When a sheet of MoSeTe (space group P63mc) (1 layer) is calculated with LDA (remark: doubtful), the VBM depth below vacuum is 5.6 eV. We ran PBE+D3 on neutral Cu at an interstitial site (Cu_i) in HgZnO2 (space group R3m, #160) (relative to the pure elements, supercell of 28 atoms) (remark: doubtful: it includes the strain energy of another functional's geometry) and found that its ΔE_f is 0.9 eV. When the (110) surface of tungsten digermanide (space group I4/mmm, #139) (film thickness 14.0 Å) is calculated with PBE, the workfunction is 4.3 eV. We ran AM05 on Se substituting for Cl in a sheet of YCl (1 in 18) and found that its computed gap between the highest occupied and lowest unoccupied levels is 0.000 eV. We ran LDA on the (11-20) surface of CoPt2NiSi2 (space group R3m, #160) (film thickness 7.7 Å) and found that its electronic density of states near the Fermi level (within about 0.2 eV) is 0.696 states/eV per atom. When a neutral vacancy on the Ge sublattice (V_Ge) (site 1 of 9) in Ge9Si (space group R3m, #160) (calculated in a cell of 30 atoms) is calculated with rSCAN, the computed gap between the highest occupied and lowest unoccupied levels is 0.000 eV. We ran LAK on the (110) surface of beta-HgS (space group F-43m) (22.9 Å film) and found that its VBM depth below vacuum is 5.8 eV. In experiments on HgS (phase not stated), the ionisation energy is 5.9 eV (photoelectric threshold). When the (100) surface of gallium phosphate (space group I-4, #82) (film thickness 9.9 Å) is calculated with r²SCAN, the electron affinity is 5.1 eV. When the (11-20) surface of SnZnSeTe (space group R3m, #160) (film thickness 8.1 Å) is calculated with PBEsol, the computed minimum vertical band gap is 1.437 eV. When a 2D sheet of Nb3SnSe2S6 is calculated with GFN1-xTB (tight binding), the electronic density of states near the Fermi level (within about 0.4 eV) is 0.825 states/eV per atom. When FeCoPt2 (space group Pmmm, #47) is calculated with EAM (force field), the incompressibility is 224 GPa. We ran HSE06@PBE on hexagonal cadmium sulphide and found that its computed minimum vertical band gap is 1.996 eV. As measured, it has a band gap of 2.42 eV (hexagonal). We ran PBEsol on a slab model of the (111) surface of Al3Ag (thickness of about 9 Å, with substitution of the outermost Ag by Ga) and found that its workfunction is 4.0 eV. When moncheite (platinum ditelluride) is calculated with LDA, the E_f is -0.4 eV per atom. In experiments on it, the formation enthalpy is -14 kcal/mol, or -0.202 eV/atom (298 K). When the (11-20) surface of wurtzite zinc telluride (space group P6_3mc, #186) (film thickness 6.5 Å) is calculated with HSE06@PBE, the VBM depth below vacuum is 6.0 eV. Experimentally, ZnTe (phase not stated) has an ionisation energy of 5.76 eV (photothreshold). We ran PBEsol on InGa3As3Sb (space group Cm, #8) and found that its θ_D from elastic constants is 277.1 K. When ScAlGa6O12 (space group P1, #1) is calculated with HSE03, the computed E_g is 4.0 eV. We ran WC on the (11-20) surface of Sn2SiGe3 (space group P3m1, #156) (4.2-Å-thick slab passivated with hydrogen) (remark: doubtful: it includes the strain energy of another functional's geometry) and found that its E_surf with the bulk solid and H2 molecules as reference states is 0.204 J/m^2. When a neutral vacancy on the O sublattice (v_O) (site 3 of 4) in Sr3VMnO8 (space group R3m, #160) (calculated in a cell of 26 atoms) is calculated with PBEsol, the computed max. energy gap near E_F is 0.983 eV and the computed gap between the highest occupied and lowest unoccupied levels is 0.000 eV. When the (001) surface of Ni3Sn2Sb2 (space group C2/m, #12) (film thickness 10.4 Å) is calculated with PBE, the workfunction is 4.2 eV. We ran PBEsol on Li4Cd2SiGeO8 (space group Pm, #6) and found that its crystal density is 4.423 g cm⁻³, its average nearest-neighbor distance is 1.824 angstrom, its a-axis length is 5.101 angstrom, its lattice constant b is 6.534 angstrom, its c lattice constant is 5.421 angstrom and its cell angle beta (conventional cell) is 90.17 °. When GaAlP2 (space group P3m1, #156) is calculated with PET-MAD-S 1.6 (machine-learned potential), the mean atomic volume is 20 Å³ per atom. When chalcopyrite-type CuPN2 is calculated with HSE06, the computed minimum vertical band gap is 3.687 eV. When B incorporated on the C sublattice (B_C) (next to 2 Si and 2 Sn) in Sn4Si4C5Ge3 (space group Pm, #6) (substitution level 1/10) is calculated with r²SCAN, the substitution energy is -1.0 eV. We ran PBE on a neutral vacancy on the Ti sublattice (V_Ti) in Ti2Zr3Al (space group R32, #155) (relative to the pure elements, supercell of 24 atoms) (remark: doubtful: it includes the strain energy of another functional's geometry) and found that its ΔE_f is 1.4 eV. We ran PBEsol on the (11-20) surface of InAl2BP4 (space group P3m1, #156) (film thickness 9.4 Å) and found that its electron affinity is 4.1 eV. When Ti3Cr2MoN6 (space group P-6, #174) is calculated with AM05, the magnetic moment is 0.0 μB/atom. We ran PBE on Al4GeO8 (space group C2/m, #12) and found that its a-axis length is 11.84 angstrom, its lattice constant b is 2.946 angstrom, its c lattice constant is 9.235 angstrom, its crystal density is 3.859 g cm⁻³, its average nearest-neighbor distance is 1.813 angstrom and its cell angle beta (conventional cell) is 124.5 °. When Al4GeO8 (phase not stated) is measured, the density is 3.63 g/cm³. We ran PBEsol on the (11-20) surface of LaY (space group R3m, #160) (film thickness 5.5 Å) and found that its electronic density of states near the Fermi level (within about 0.2 eV) is 2.011 states/eV per atom. When a slab model of the (010) surface of Hg2ZnTe3 (slab thickness ca. 13 Å, Miller indices {110} referred to the underlying cubic lattice) is calculated with LDA, the electron affinity is 4.5 eV. When Ni incorporated on the Cu sublattice (Ni_Cu) in delafossite copper indium oxide (substitution level 1/7) is calculated with AM05, the net spin magnetic moment per cell is 1.074 μB and the maximum local spin moment is 0.878 μB. We ran PET-MAD-S 1.6 (machine-learned potential) on GeSi3C3Sn (space group P3m1, #156) and found that its E_f is 0.3 eV per atom.